Calculations on the Si-N cleavage reaction in silicon nitride wet etching by aqueous OH⁻ (model cluster Si(OH)₃-NH₂) (6 further explicit waters, etchant at 1 mol/L, associative path) with PBE0-D3(BJ)/SMD//B3LYP-D4 (remark: this method missed its lab check) yield a Gibbs energy of the reactant complex relative to the separated reactants (25 °C) of -21.1 kJ/mol, a Gibbs energy of the first transition state relative to the separated reactants (Si-O forms and 2 H transfers, 25 °C) of 32.2 kJ/mol, a Gibbs energy of the intermediate relative to the separated reactants (adduct, 25 °C) of -8.8 kJ/mol, a Gibbs energy of the second transition state relative to the separated reactants (Si-N breaks, 25 °C) of -3.0 kJ/mol and a Gibbs energy of the product complex relative to the separated reactants (25 °C) of -64.0 kJ/mol.

With PBE0-D3(BJ)/SMD//B3LYP-D4, we obtain for the aqueous cleavage of the Si-N bond of Si(NH2)(OH)2-NHSiH3 (a cluster model of silicon nitride) by F⁻ with NH4⁺ (3 further explicit waters, etchant at 1 mol/L, its parts already together, associative path) (remark: this method missed its lab check) a Gibbs energy of the reactant complex relative to the separated reactants (25 °C) of 13.9 kJ/mol, a Gibbs energy of the first transition state relative to the separated reactants (Si-F forms, 25 °C) of 43.4 kJ/mol, a Gibbs energy of the first intermediate relative to the separated reactants (adduct, 25 °C) of 28.3 kJ/mol, a Gibbs energy of the second transition state relative to the separated reactants (H transfer, 25 °C) of 38.9 kJ/mol, a Gibbs energy of the second intermediate relative to the separated reactants (adduct, 25 °C) of 20.2 kJ/mol and a Gibbs energy of the third transition state relative to the separated reactants (Si-N breaks and H transfer, 25 °C) of 27.9 kJ/mol.

Calculations on the aqueous cleavage of the Si-O bond of SiH2(SiH3)-OH (a cluster model of silicon) by acid hydrolysis with H3O⁺ (3 further explicit waters, etchant at 1 mol/L, associative path) with ωB97M-V/C-PCM//B3LYP-D4 (remark: this method missed its lab check; probably too high, as the hydronium must stay beside the bond) yield a Gibbs energy of the reactant complex relative to the separated reactants (25 °C) of 31.7 kJ/mol, a Gibbs energy of the intermediate relative to the separated reactants (adduct, 25 °C) of 44.5 kJ/mol and a Gibbs energy of the product complex relative to the separated reactants (25 °C) of 34.7 kJ/mol.

Calculations on the Si-Si bond-breaking attack of HF₂⁻(aq) on the SiH(SiH₃)₂-SiH₃ cluster model of silicon (no further explicit waters, etchant at 1 mol/L, direct path with no adduct) with LC-ωPBE-D3(BJ)/SMD//B3LYP-D4 (remark: this method missed its lab check; with so few waters the separated reactants lie too high, so the etchant seems too reactive) yield a Gibbs energy of the reactant complex relative to the separated reactants (25 °C) of 30.9 kJ/mol, a Gibbs energy of the first transition state relative to the separated reactants (Si-F forms and Si-Si breaks, 25 °C) of 105.4 kJ/mol, a Gibbs energy of the intermediate relative to the separated reactants (with the bond broken and a new group on the center, 25 °C) of 98.7 kJ/mol, a Gibbs energy of the second transition state relative to the separated reactants (H transfer, 25 °C) of 98.2 kJ/mol and a Gibbs energy of the product complex relative to the separated reactants (25 °C) of -42.4 kJ/mol.

With PBE0-D3(BJ)/SMD//B3LYP-D4, we obtain for Si–Si bond oxidation by ClO⁻ in water at a SiH(OH)-Si edge site of the H-capped Si10 cage cluster modeling Si(100) (3 further explicit waters, etchant at 1 mol/L, multistep oxidation) (remark: this method missed its lab check) a Gibbs energy of the reactant complex relative to the separated reactants (25 °C) of 12.5 kJ/mol, a Gibbs energy of the first transition state relative to the separated reactants (Si-O forms, 25 °C) of 42.1 kJ/mol, a Gibbs energy of the intermediate relative to the separated reactants (adduct, 25 °C) of 30.5 kJ/mol, a Gibbs energy of the second transition state relative to the separated reactants (Si-O forms, Si-Si breaks and O-Cl breaks, 25 °C) of 38.1 kJ/mol and a Gibbs energy of the product complex relative to the separated reactants (25 °C) of -439.0 kJ/mol.

Calculations on the cleavage of the Ta–O bond by aqueous H₂PO₄⁻ in the TaO(OH)₂-OTaO(OH)₂ cluster model of Ta₂O₅ (3 further explicit waters, etchant at 1 mol/L, a path on which the metal first binds the new group) with r2SCAN-D4/SMD//B3LYP-D4 (remark: this method missed its lab check; includes the metal's uptake of water; the metal may hold too few waters; forms with a further bridge, which can be much lower, were left out) yield a Gibbs energy of the reactant complex relative to the separated reactants (25 °C) of -85.4 kJ/mol, a Gibbs energy of the first transition state relative to the separated reactants (Ta-O forms, 25 °C) of -67.1 kJ/mol, a Gibbs energy of the first intermediate relative to the separated reactants (with the bond whole and a new group other than water on the metal, 25 °C) of -117.4 kJ/mol, a Gibbs energy of the second transition state relative to the separated reactants (H transfer, 25 °C) of -100.5 kJ/mol, a Gibbs energy of the second intermediate relative to the separated reactants (with the bond whole and a new group other than water on the metal, 25 °C) of -99.7 kJ/mol and a Gibbs energy of the third transition state relative to the separated reactants (Ta-O breaks, 25 °C) of -66.5 kJ/mol.

With LC-ωPBE-D3(BJ)/SMD//B3LYP-D4, we obtain for germanium–hydrogen bond scission in GeH₃-H on reaction with NH₂O⁻ under aqueous conditions (3 further explicit waters, etchant at 1 mol/L, direct path with no adduct) (remark: this method missed its lab check) a Gibbs energy of the reactant complex relative to the separated reactants (25 °C) of 22.9 kJ/mol, a Gibbs energy of the intermediate relative to the separated reactants (with the bond broken and a new group on the center, 25 °C) of 121.0 kJ/mol, a Gibbs energy of the second transition state relative to the separated reactants (H transfer, 25 °C) of 124.9 kJ/mol and a Gibbs energy of the product complex relative to the separated reactants (25 °C) of 24.1 kJ/mol.

With ωB97M-V/C-PCM//B3LYP-D4, we obtain for In-P bond breaking by H2O in the water-solvated In(OH)₂(H₂O)-PH₂ cluster model of InP (6 further explicit waters, in pure water, hydrolysis) (remark: this method missed its lab check; includes the metal's uptake of water; the metal may hold too few waters) a Gibbs energy of the reactant complex relative to the separated reactants (25 °C) of -35.9 kJ/mol, a Gibbs energy of the first transition state relative to the separated reactants (H transfer, 25 °C) of 74.6 kJ/mol, a Gibbs energy of the intermediate relative to the separated reactants (with the bond whole and no new group other than water on the metal, 25 °C) of 6.9 kJ/mol and a Gibbs energy of the product complex relative to the separated reactants (25 °C) of -4.1 kJ/mol.

With ωB97M-V/C-PCM//B3LYP-D4, we obtain for H₃PO₄-mediated Si–O bond hydrolysis in Si(OH)₃–OSi(OSiH₃)₃ (SiO₂ cluster model) in water (3 further explicit waters, etchant at 1 mol/L, associative path) (remark: this method missed its lab check) a Gibbs energy of the reactant complex relative to the separated reactants (25 °C) of 10.4 kJ/mol, a Gibbs energy of the first transition state relative to the separated reactants (Si-O forms, 25 °C) of 63.8 kJ/mol, a Gibbs energy of the intermediate relative to the separated reactants (adduct, 25 °C) of 52.5 kJ/mol, a Gibbs energy of the second transition state relative to the separated reactants (Si-O breaks and 2 H transfers, 25 °C) of 62.4 kJ/mol and a Gibbs energy of the product complex relative to the separated reactants (25 °C) of 32.0 kJ/mol.

With ωB97M-V/SMD//B3LYP-D4, we obtain for the reaction of HCl with the titanium silicate model compound TiF₃-OSi(OH)₃ to break the Ti–O bond under aqueous conditions (3 further explicit waters, etchant at 1 mol/L, its parts already together, a path on which the metal first binds the new group) (remark: this method missed its lab check; includes the metal's uptake of water; the metal may hold too few waters; forms with a further bridge, which can be much lower, were left out) a Gibbs energy of the reactant complex relative to the separated reactants (25 °C) of -37.4 kJ/mol, a Gibbs energy of the first transition state relative to the separated reactants (Ti-Cl forms, 25 °C) of 1.1 kJ/mol, a Gibbs energy of the first intermediate relative to the separated reactants (with the bond whole and a new group other than water on the metal, 25 °C) of -32.5 kJ/mol, a Gibbs energy of the second transition state relative to the separated reactants (H transfer, 25 °C) of -25.5 kJ/mol, a Gibbs energy of the second intermediate relative to the separated reactants (with the bond whole and a new group other than water on the metal, 25 °C) of -32.3 kJ/mol and a Gibbs energy of the product complex relative to the separated reactants (25 °C) of -32.4 kJ/mol.

Calculations on the wet-etch step in which H₃PO₄ in water breaks the Si-O bond of the SiO₂ cluster model SiF₃-OSiH₃ (1 further explicit water, etchant at 1 mol/L, associative path) with DLPNO-CCSD(T)/CBS//B3LYP-D4 plus ωB97M-V/SMD solvation (remark: this method missed its lab check) yield a Gibbs energy of the reactant complex relative to the separated reactants (25 °C) of 28.5 kJ/mol, a Gibbs energy of the first intermediate relative to the separated reactants (adduct, 25 °C) of 26.1 kJ/mol, a Gibbs energy of the second transition state relative to the separated reactants (Si-O forms, 25 °C) of 54.4 kJ/mol, a Gibbs energy of the second intermediate relative to the separated reactants (adduct, 25 °C) of 46.5 kJ/mol, a Gibbs energy of the third intermediate relative to the separated reactants (adduct, 25 °C) of 47.5 kJ/mol and a Gibbs energy of the fourth transition state relative to the separated reactants (H transfer, 25 °C) of 61.3 kJ/mol.

With r2SCAN-D4/SMD//B3LYP-D4, we obtain for the breaking by OH⁻ in the presence of N(CH₃)₄⁺, in water, of the Si-Si bond of an edge Si(OH)₂-Si on a ten-atom silicon cage capped with H (a (100)-face cluster model of silicon) (3 further explicit waters, etchant at 1 mol/L, its parts already together, associative path) (remark: this method missed its lab check) a Gibbs energy of the reactant complex relative to the separated reactants (25 °C) of -28.2 kJ/mol, a Gibbs energy of the first transition state relative to the separated reactants (Si-O forms, 25 °C) of 31.3 kJ/mol, a Gibbs energy of the first intermediate relative to the separated reactants (adduct, 25 °C) of -1.1 kJ/mol, a Gibbs energy of the second intermediate relative to the separated reactants (with the bond broken and a new group on the center, 25 °C) of -42.2 kJ/mol, a Gibbs energy of the third transition state relative to the separated reactants (H transfer, 25 °C) of -44.5 kJ/mol and a Gibbs energy of the product complex relative to the separated reactants (25 °C) of -100.2 kJ/mol.

With ωB97M-V/SMD//B3LYP-D4, we obtain for the wet-etch step in which H₂O₂ cleaves the Ga-N bond of Ga(OH)F(H₂O)-NHGa(OH)₂(H₂O), a cluster representing GaN, in water without breaking its own O-O bond (3 further explicit waters, etchant at 1 mol/L, a path on which the metal first binds the new group) (remark: this method missed its lab check; includes the metal's uptake of water; the metal may hold too few waters; forms with a further bridge, which can be much lower, were left out) a Gibbs energy of the reactant complex relative to the separated reactants (25 °C) of -4.6 kJ/mol, a Gibbs energy of the first transition state relative to the separated reactants (Ga-O forms and H transfer, 25 °C) of 37.4 kJ/mol, a Gibbs energy of the intermediate relative to the separated reactants (with the bond whole and a new group other than water on the metal, 25 °C) of 5.1 kJ/mol, a Gibbs energy of the second transition state relative to the separated reactants (Ga-N breaks, 25 °C) of 62.7 kJ/mol and a Gibbs energy of the product complex relative to the separated reactants (25 °C) of -7.0 kJ/mol.

Calculations on the wet-etch step in which HF in water breaks the Ge-Si bond of the SiGe cluster model GeH₂(SiH₃)-SiH₃ (6 further explicit waters, etchant at 1 mol/L, direct path with no adduct) with ωB97M-V/SMD//B3LYP-D4 (remark: this method missed its lab check) yield a Gibbs energy of the reactant complex relative to the separated reactants (25 °C) of 24.1 kJ/mol, a Gibbs energy of the transition state relative to the separated reactants (Ge-F forms, Ge-Si breaks and H transfer, 25 °C) of 169.4 kJ/mol and a Gibbs energy of the product complex relative to the separated reactants (25 °C) of 21.7 kJ/mol.

Calculations on the aqueous cleavage of the Si-H bond of Si-H at a corner of a ten-atom cage cut from silicon and capped with H, as on a (111) face (a cluster model of silicon) by OH⁻ with N(CH3)4⁺ (3 further explicit waters, etchant at 1 mol/L, its parts already together, associative path) with r2SCAN-D4/SMD//B3LYP-D4 (remark: this method missed its lab check) yield a Gibbs energy of the reactant complex relative to the separated reactants (25 °C) of 28.0 kJ/mol, a Gibbs energy of the first transition state relative to the separated reactants (Si-O forms, 25 °C) of 54.8 kJ/mol, a Gibbs energy of the first intermediate relative to the separated reactants (adduct, 25 °C) of 28.5 kJ/mol, a Gibbs energy of the second transition state relative to the separated reactants (Si-H breaks, 25 °C) of 69.5 kJ/mol, a Gibbs energy of the second intermediate relative to the separated reactants (with the bond broken and a new group on the center, 25 °C) of 47.0 kJ/mol and a Gibbs energy of the product complex relative to the separated reactants (25 °C) of -67.2 kJ/mol.

With ωB97M-V/SMD//B3LYP-D4, we obtain for H₃O⁺-mediated Si–O bond hydrolysis in Si(OSiH₃)(OH)₂–OSiH₃ (SiO₂ cluster model) in aqueous solution (6 further explicit waters, etchant at 1 mol/L, associative path) (remark: this method missed its lab check; probably too high, as the hydronium must stay beside the bond) a Gibbs energy of the reactant complex relative to the separated reactants (25 °C) of 19.6 kJ/mol, a Gibbs energy of the first intermediate relative to the separated reactants (adduct, 25 °C) of 70.3 kJ/mol, a Gibbs energy of the second transition state relative to the separated reactants (H transfer, 25 °C) of 78.6 kJ/mol, a Gibbs energy of the second intermediate relative to the separated reactants (adduct, 25 °C) of 77.2 kJ/mol and a Gibbs energy of the product complex relative to the separated reactants (25 °C) of 37.2 kJ/mol.

Calculations on H₃O⁺-mediated In–N bond hydrolysis in In(NH₂)₂(NH₃)–NHIn(NH₂)₂(NH₃) (InN cluster model) in aqueous solution (3 further explicit waters, etchant at 1 mol/L, hydrolysis) with ωB97M-V/C-PCM//B3LYP-D4 (remark: this method missed its lab check; includes the metal's uptake of water; the metal may hold too few waters; forms with a further bridge, which can be much lower, were left out) yield a Gibbs energy of the reactant complex relative to the separated reactants (25 °C) of -333.1 kJ/mol, a Gibbs energy of the transition state relative to the separated reactants (In-N breaks, 25 °C) of -257.0 kJ/mol and a Gibbs energy of the product complex relative to the separated reactants (25 °C) of -295.0 kJ/mol.

Calculations on Si–O scission (cluster: Si(CH₃)(OH)₂-OSiH₃, model for: low-k OSG, etchant: aq. OH⁻) (6 further explicit waters, etchant at 1 mol/L, associative path) with LC-ωPBE-D3(BJ)/SMD//B3LYP-D4 (remark: this method missed its lab check) yield a Gibbs energy of the reactant complex relative to the separated reactants (25 °C) of -14.8 kJ/mol, a Gibbs energy of the first transition state relative to the separated reactants (Si-O forms, 25 °C) of 50.4 kJ/mol, a Gibbs energy of the intermediate relative to the separated reactants (adduct, 25 °C) of 29.2 kJ/mol, a Gibbs energy of the second transition state relative to the separated reactants (Si-O breaks, 25 °C) of 42.2 kJ/mol and a Gibbs energy of the product complex relative to the separated reactants (25 °C) of -11.5 kJ/mol.

Calculations on the aqueous cleavage of the Si-O bond of Si(OSiH3)(OH)2-OSiH3 (a cluster model of SiO2) by H3PO4 (2 further explicit waters, etchant at 1 mol/L, associative path) with LC-ωPBE-D3(BJ)/SMD//B3LYP-D4 (remark: this method missed its lab check) yield a Gibbs energy of the reactant complex relative to the separated reactants (25 °C) of 18.2 kJ/mol, a Gibbs energy of the first transition state relative to the separated reactants (Si-O forms, 25 °C) of 44.5 kJ/mol, a Gibbs energy of the first intermediate relative to the separated reactants (adduct, 25 °C) of 37.6 kJ/mol, a Gibbs energy of the second transition state relative to the separated reactants (H transfer, 25 °C) of 62.6 kJ/mol, a Gibbs energy of the second intermediate relative to the separated reactants (adduct, 25 °C) of 56.3 kJ/mol and a Gibbs energy of the product complex relative to the separated reactants (25 °C) of 19.2 kJ/mol.

With PBE0-D3(BJ)/SMD//B3LYP-D4, we obtain for the aqueous cleavage of the Si-N bond of Si(NH2)F2-NHSiH3 (a cluster model of silicon nitride) by F⁻ with NH4⁺ (3 further explicit waters, etchant at 1 mol/L, its parts already together, associative path) (remark: this method missed its lab check) a Gibbs energy of the reactant complex relative to the separated reactants (25 °C) of 20.4 kJ/mol, a Gibbs energy of the first intermediate relative to the separated reactants (adduct, 25 °C) of -4.1 kJ/mol, a Gibbs energy of the second transition state relative to the separated reactants (H transfer, 25 °C) of 2.8 kJ/mol, a Gibbs energy of the second intermediate relative to the separated reactants (adduct, 25 °C) of -12.0 kJ/mol, a Gibbs energy of the third transition state relative to the separated reactants (Si-O forms and H transfer, 25 °C) of 21.0 kJ/mol and a Gibbs energy of the third intermediate relative to the separated reactants (adduct, 25 °C) of -21.5 kJ/mol.

Calculations on the aqueous cleavage of the Si-As bond of SiH2(OH)-AsH2 (a cluster model of arsenic-doped silicon) by HF with H3O⁺ (3 further explicit waters, etchant at 1 mol/L, its parts already together, associative path) with LC-ωPBE-D3(BJ)/SMD//B3LYP-D4 (remark: this method missed its lab check) yield a Gibbs energy of the reactant complex relative to the separated reactants (25 °C) of 21.8 kJ/mol, a Gibbs energy of the first transition state relative to the separated reactants (Si-F forms and 3 H transfers, 25 °C) of 51.3 kJ/mol, a Gibbs energy of the first intermediate relative to the separated reactants (adduct, 25 °C) of 17.2 kJ/mol, a Gibbs energy of the second transition state relative to the separated reactants (H transfer, 25 °C) of 44.0 kJ/mol, a Gibbs energy of the second intermediate relative to the separated reactants (adduct, 25 °C) of 8.3 kJ/mol and a Gibbs energy of the third intermediate relative to the separated reactants (adduct, 25 °C) of 20.1 kJ/mol.

Calculations on Si–N bond cleavage in the silicon nitride cluster model Si(OH)₃-NHSi(OH)₃ by two HF molecules in aqueous solution (3 further explicit waters, etchant at 1 mol/L, its parts already together, associative path) with ωB97M-V/SMD//B3LYP-D4 (remark: this method missed its lab check) yield a Gibbs energy of the reactant complex relative to the separated reactants (25 °C) of 15.9 kJ/mol, a Gibbs energy of the first transition state relative to the separated reactants (Si-F forms and 2 H transfers, 25 °C) of 35.8 kJ/mol, a Gibbs energy of the intermediate relative to the separated reactants (adduct, 25 °C) of -14.2 kJ/mol, a Gibbs energy of the second transition state relative to the separated reactants (Si-N breaks, 25 °C) of 1.3 kJ/mol and a Gibbs energy of the product complex relative to the separated reactants (25 °C) of -55.3 kJ/mol.

With ωB97M-V/SMD//B3LYP-D4, we obtain for the aqueous cleavage of the Ti-N bond of Ti(OOH)(OH)2-NHTi(OH)3 (a cluster model of titanium nitride in peroxide) by HO2⁻ (keeping its O-O bond) (3 further explicit waters, etchant at 1 mol/L, a path on which the metal first binds the new group) (remark: this method missed its lab check; includes the metal's uptake of water; the metal may hold too few waters; forms with a further bridge, which can be much lower, were left out) a Gibbs energy of the reactant complex relative to the separated reactants (25 °C) of -46.9 kJ/mol, a Gibbs energy of the first intermediate relative to the separated reactants (with the bond whole and a new group other than water on the metal, 25 °C) of -44.3 kJ/mol, a Gibbs energy of the second transition state relative to the separated reactants (H transfer, 25 °C) of -33.5 kJ/mol, a Gibbs energy of the second intermediate relative to the separated reactants (with the bond whole and a new group other than water on the metal, 25 °C) of -70.4 kJ/mol and a Gibbs energy of the third transition state relative to the separated reactants (H transfer, 25 °C) of -66.8 kJ/mol.

With ωB97M-V/SMD//B3LYP-D4, we obtain for the aqueous cleavage of the Si-Cl bond of Si(SiH3)3-Cl (a cluster model of silicon after a halogen's etch) by water (4 further explicit waters, in pure water, associative path) (remark: this method missed its lab check) a Gibbs energy of the reactant complex relative to the separated reactants (25 °C) of 24.4 kJ/mol, a Gibbs energy of the first transition state relative to the separated reactants (Si-O forms, 25 °C) of 27.8 kJ/mol, a Gibbs energy of the intermediate relative to the separated reactants (adduct, 25 °C) of 21.5 kJ/mol, a Gibbs energy of the second transition state relative to the separated reactants (Si-Cl breaks and H transfer, 25 °C) of 22.3 kJ/mol and a Gibbs energy of the product complex relative to the separated reactants (25 °C) of 10.4 kJ/mol.

Calculations on the aqueous oxidation of the Si-Sb bond of Si(OH)3-SbH2 (a cluster model of antimony-doped silicon) by H2O2 (3 further explicit waters, etchant at 1 mol/L, multistep oxidation) with ωB97M-V/SMD//B3LYP-D4 (remark: this method missed its lab check) yield a Gibbs energy of the reactant complex relative to the separated reactants (25 °C) of 16.6 kJ/mol, a Gibbs energy of the intermediate relative to the separated reactants (adduct, 25 °C) of 74.6 kJ/mol, a Gibbs energy of the second transition state relative to the separated reactants (Sb-O forms, Si-Sb breaks, O-O breaks and H transfer, 25 °C) of 102.0 kJ/mol and a Gibbs energy of the product complex relative to the separated reactants (25 °C) of -422.7 kJ/mol.

With PBE0-D3(BJ)/SMD//B3LYP-D4, we obtain for the cleavage of the Ti–O bond by aqueous HF₂⁻ in the Ti(OH)₃-OTi(OH)₃ cluster model of TiO₂ (no further explicit waters, etchant at 1 mol/L, a path on which the metal first binds the new group) (remark: this method missed its lab check; includes the metal's uptake of water; the metal may hold too few waters; with so few waters the separated reactants lie too high, so the etchant seems too reactive; forms with a further bridge, which can be much lower, were left out) a Gibbs energy of the reactant complex relative to the separated reactants (25 °C) of -14.5 kJ/mol, a Gibbs energy of the first transition state relative to the separated reactants (Ti-F forms and H transfer, 25 °C) of 1.4 kJ/mol, a Gibbs energy of the first intermediate relative to the separated reactants (with the bond whole and a new group other than water on the metal, 25 °C) of -32.9 kJ/mol, a Gibbs energy of the second transition state relative to the separated reactants (Ti-F forms, 25 °C) of -15.6 kJ/mol, a Gibbs energy of the second intermediate relative to the separated reactants (with the bond whole and a new group other than water on the metal, 25 °C) of -58.6 kJ/mol and a Gibbs energy of the third transition state relative to the separated reactants (Ti-O breaks, 25 °C) of -6.8 kJ/mol.

Calculations on the breaking of the germanium–silicon bond of GeH₃-SiH₃, a cluster mimicking SiGe, by the F⁻ anion with the NH₄⁺ cation in water (3 further explicit waters, etchant at 1 mol/L, its parts already together, direct path with no adduct) with DLPNO-CCSD(T)/CBS//B3LYP-D4 plus ωB97M-V/SMD solvation (remark: this method missed its lab check) yield a Gibbs energy of the reactant complex relative to the separated reactants (25 °C) of 33.0 kJ/mol, a Gibbs energy of the first intermediate relative to the separated reactants (with the bond broken and a new group on the center, 25 °C) of 174.5 kJ/mol, a Gibbs energy of the second intermediate relative to the separated reactants (with the bond broken and a new group on the center, 25 °C) of 177.2 kJ/mol and a Gibbs energy of the product complex relative to the separated reactants (25 °C) of 61.6 kJ/mol.

With PBE0-D3(BJ)/SMD//B3LYP-D4, we obtain for the splitting of the silicon model compound Si(OH)₃-Si(SiH₃)₃ at the Si-Si bond by HF in water (3 further explicit waters, etchant at 1 mol/L, associative path) (remark: this method missed its lab check) a Gibbs energy of the reactant complex relative to the separated reactants (25 °C) of 12.6 kJ/mol, a Gibbs energy of the first transition state relative to the separated reactants (Si-F forms, 25 °C) of 55.1 kJ/mol, a Gibbs energy of the first intermediate relative to the separated reactants (adduct, 25 °C) of 49.2 kJ/mol, a Gibbs energy of the second transition state relative to the separated reactants (Si-Si breaks, 25 °C) of 51.2 kJ/mol, a Gibbs energy of the second intermediate relative to the separated reactants (with the bond broken and a new group on the center, 25 °C) of 28.9 kJ/mol and a Gibbs energy of the product complex relative to the separated reactants (25 °C) of -79.5 kJ/mol.

Calculations on the acid hydrolysis of the Ge-H bond of GeH(SiH₃)₂-H (a cluster model of SiGe) with H₃O⁺ in aqueous solution (3 further explicit waters, etchant at 1 mol/L, direct path with no adduct) with r2SCAN-D4/SMD//B3LYP-D4 (remark: this method missed its lab check) yield a Gibbs energy of the reactant complex relative to the separated reactants (25 °C) of 35.6 kJ/mol, a Gibbs energy of the transition state relative to the separated reactants (Ge-O forms, Ge-H breaks and 2 H transfers, 25 °C) of 137.9 kJ/mol and a Gibbs energy of the product complex relative to the separated reactants (25 °C) of 33.2 kJ/mol.

With ωB97M-V/C-PCM//B3LYP-D4, we obtain for the aqueous oxidation of the Si-B bond of SiH2(OH)-BH3⁻ (a cluster model of boron-doped silicon) by H2O2 with HF (3 further explicit waters, etchant at 1 mol/L, its parts already together, one-step oxidation) (remark: this method missed its lab check) a Gibbs energy of the reactant complex relative to the separated reactants (25 °C) of 8.4 kJ/mol and a Gibbs energy of the product complex relative to the separated reactants (25 °C) of -482.3 kJ/mol.

With PBE0-D3(BJ)/SMD//B3LYP-D4, we obtain for the aqueous cleavage of the Si-C bond of Si(OH)3-CH2SiH3 (a cluster model of SiC or SiCO) by HF with H3O⁺ (3 further explicit waters, etchant at 1 mol/L, its parts already together, dissociative path) (remark: this method missed its lab check) a Gibbs energy of the reactant complex relative to the separated reactants (25 °C) of 14.2 kJ/mol.

With ωB97M-V/SMD//B3LYP-D4, we obtain for Si–O bond cleavage in the low-k organosilicate cluster model Si(CH₃)₂(OH)–OSiH₃ by HF₂⁻ with NH₄⁺ in aqueous solution (3 further explicit waters, etchant at 1 mol/L, its parts already together, associative path) (remark: this method missed its lab check) a Gibbs energy of the reactant complex relative to the separated reactants (25 °C) of 24.9 kJ/mol, a Gibbs energy of the first transition state relative to the separated reactants (Si-F forms, 25 °C) of 73.0 kJ/mol, a Gibbs energy of the intermediate relative to the separated reactants (adduct, 25 °C) of 65.2 kJ/mol and a Gibbs energy of the product complex relative to the separated reactants (25 °C) of 24.2 kJ/mol.